Task: estimate the OFR2 result for AgSnF6 (space group P-1, triclinic).
Answer: density of states N(E) averaged over approximately E_F ± 0.2 eV 0.619 states/eV per atom

Q: What does BLYP give for BaVN3 (space group Cmcm, orthorhombic)?
A: The density of states N(E) averaged over approximately E_F ± 0.2 eV is 0.170 states/eV per atom.

Q: What does r²SCAN-L give for Nb3Ni2 (space group I4/mmm, tetragonal)?
A: The density of states N(E) averaged over approximately E_F ± 0.2 eV is 0.958 states/eV per atom.

Q: What does LDA give for InAlSe2Te (space group Cm, monoclinic) (under biaxial strain of +0.8% in the (001) plane)?
A: The density of states N(E) averaged over approximately E_F ± 0.2 eV is 0.083 states/eV per atom.